Simulation summary

Hg in Al at 500 K | DFT-r2SCAN | free energy change per solute atom on segregation from the bulk to grain boundaries: -0.433 eV | GB segregation energy at the energetically preferred site: -0.595 eV | volume change per solute atom: 7.313 Å^3
scandium in silver at 550 K | DFT-r2SCAN | free energy change per solute atom on segregation from the bulk to grain boundaries: -0.098 eV | GB segregation energy at the energetically preferred site: -0.180 eV | volume change per solute atom: 3.355 Å^3
Ru in Pt at 750 K | DFT-r2SCAN | free energy change per solute atom on segregation from the bulk to grain boundaries: 0.077 eV | GB segregation energy at the energetically preferred site: -0.165 eV | volume change per solute atom: -1.814 Å^3
C in Au at 500 K | DFT-r2SCAN | free energy change per solute atom on segregation from the bulk to grain boundaries: -0.330 eV | GB segregation energy at the energetically preferred site: -0.518 eV | volume change per solute atom: 14.016 Å^3
arsenic in copper at 800 K | DFT-r2SCAN | free energy change per solute atom on segregation from the bulk to grain boundaries: -0.590 eV | GB segregation energy at the energetically preferred site: -0.862 eV | volume change per solute atom: 5.120 Å^3
O in Ta at 400 K | DFT-r2SCAN | free energy change per solute atom on segregation from the bulk to grain boundaries: -1.443 eV | GB segregation energy at the energetically preferred site: -1.336 eV | volume change per solute atom: 6.415 Å^3
S in Co at 700 K | DFT-r2SCAN | free energy change per solute atom on segregation from the bulk to grain boundaries: -1.276 eV | GB segregation energy at the energetically preferred site: -1.806 eV | volume change per solute atom: 1.982 Å^3
zinc in rhodium at 450 K | DFT-r2SCAN | free energy change per solute atom on segregation from the bulk to grain boundaries: -0.208 eV | GB segregation energy at the energetically preferred site: -0.320 eV | volume change per solute atom: -0.241 Å^3
tellurium in aluminum at 450 K | DFT-r2SCAN | free energy change per solute atom on segregation from the bulk to grain boundaries: -1.062 eV | GB segregation energy at the energetically preferred site: -1.284 eV | volume change per solute atom: 14.347 Å^3
bismuth in palladium at 700 K | DFT-r2SCAN | free energy change per solute atom on segregation from the bulk to grain boundaries: -0.368 eV | GB segregation energy at the energetically preferred site: -0.523 eV | volume change per solute atom: 8.187 Å^3
Co in Ta at 750 K | DFT-r2SCAN | free energy change per solute atom on segregation from the bulk to grain boundaries: -1.254 eV | GB segregation energy at the energetically preferred site: -1.188 eV | volume change per solute atom: -7.300 Å^3
lithium in ruthenium at 700 K | DFT-r2SCAN | free energy change per solute atom on segregation from the bulk to grain boundaries: -0.569 eV | GB segregation energy at the energetically preferred site: -0.836 eV | volume change per solute atom: -1.197 Å^3
zirconium in titanium at 550 K | DFT-r2SCAN | free energy change per solute atom on segregation from the bulk to grain boundaries: -0.159 eV | GB segregation energy at the energetically preferred site: -0.223 eV | volume change per solute atom: 6.159 Å^3
potassium in copper at 500 K | DFT-r2SCAN | free energy change per solute atom on segregation from the bulk to grain boundaries: -1.820 eV | GB segregation energy at the energetically preferred site: -1.989 eV | volume change per solute atom: 16.699 Å^3
sodium in tantalum at 500 K | DFT-r2SCAN | free energy change per solute atom on segregation from the bulk to grain boundaries: -1.061 eV | GB segregation energy at the energetically preferred site: -1.031 eV | volume change per solute atom: 3.050 Å^3
H impurity in HCP Co at T = 550 K | DFT-r2SCAN | free energy change per solute atom on segregation from the bulk to grain boundaries: 0.185 eV | GB segregation energy at the energetically preferred site: 0.166 eV | volume change per solute atom: 3.734 Å^3
aluminum in rhodium at 500 K | DFT-r2SCAN | free energy change per solute atom on segregation from the bulk to grain boundaries: -0.180 eV | GB segregation energy at the energetically preferred site: -0.358 eV | volume change per solute atom: -0.230 Å^3
Tc in Ta at 600 K | DFT-r2SCAN | free energy change per solute atom on segregation from the bulk to grain boundaries: -0.152 eV | GB segregation energy at the energetically preferred site: -0.117 eV | volume change per solute atom: -4.690 Å^3
yttrium in tungsten at 800 K | DFT-r2SCAN | free energy change per solute atom on segregation from the bulk to grain boundaries: -1.774 eV | GB segregation energy at the energetically preferred site: -2.039 eV | volume change per solute atom: 6.867 Å^3
Re in Rh at 500 K | DFT-r2SCAN | free energy change per solute atom on segregation from the bulk to grain boundaries: -0.156 eV | GB segregation energy at the energetically preferred site: -0.154 eV | volume change per solute atom: 0.686 Å^3
germanium in tungsten at 400 K | DFT-r2SCAN | free energy change per solute atom on segregation from the bulk to grain boundaries: -1.483 eV | GB segregation energy at the energetically preferred site: -1.839 eV | volume change per solute atom: -1.419 Å^3
osmium in molybdenum at 400 K | DFT-r2SCAN | free energy change per solute atom on segregation from the bulk to grain boundaries: -0.924 eV | GB segregation energy at the energetically preferred site: -1.270 eV | volume change per solute atom: -1.562 Å^3
selenium in tungsten at 800 K | DFT-r2SCAN | free energy change per solute atom on segregation from the bulk to grain boundaries: -1.751 eV | GB segregation energy at the energetically preferred site: -2.817 eV | volume change per solute atom: 0.058 Å^3
Ge in Ru at 800 K | DFT-r2SCAN | free energy change per solute atom on segregation from the bulk to grain boundaries: -0.711 eV | GB segregation energy at the energetically preferred site: -0.910 eV | volume change per solute atom: 0.906 Å^3
Li in Pd at 800 K | DFT-r2SCAN | free energy change per solute atom on segregation from the bulk to grain boundaries: -0.014 eV | GB segregation energy at the energetically preferred site: -0.168 eV | volume change per solute atom: -2.606 Å^3
nitrogen in tantalum at 600 K | DFT-r2SCAN | free energy change per solute atom on segregation from the bulk to grain boundaries: -0.738 eV | GB segregation energy at the energetically preferred site: -0.707 eV | volume change per solute atom: 6.428 Å^3
antimony in titanium at 450 K | DFT-r2SCAN | free energy change per solute atom on segregation from the bulk to grain boundaries: -0.360 eV | GB segregation energy at the energetically preferred site: -0.421 eV | volume change per solute atom: 2.663 Å^3
Hg in Au at 650 K | DFT-r2SCAN | free energy change per solute atom on segregation from the bulk to grain boundaries: -0.255 eV | GB segregation energy at the energetically preferred site: -0.279 eV | volume change per solute atom: 3.359 Å^3
lanthanum in silver at 500 K | DFT-r2SCAN | free energy change per solute atom on segregation from the bulk to grain boundaries: -0.952 eV | GB segregation energy at the energetically preferred site: -1.131 eV | volume change per solute atom: 19.219 Å^3
copper in gold at 400 K | DFT-r2SCAN | free energy change per solute atom on segregation from the bulk to grain boundaries: -0.074 eV | GB segregation energy at the energetically preferred site: -0.015 eV | volume change per solute atom: -5.106 Å^3
Nb in Co at 650 K | DFT-r2SCAN | free energy change per solute atom on segregation from the bulk to grain boundaries: -0.657 eV | GB segregation energy at the energetically preferred site: -1.215 eV | volume change per solute atom: 6.907 Å^3
bromine in silver at 650 K | DFT-r2SCAN | free energy change per solute atom on segregation from the bulk to grain boundaries: -0.498 eV | GB segregation energy at the energetically preferred site: -0.695 eV | volume change per solute atom: 10.691 Å^3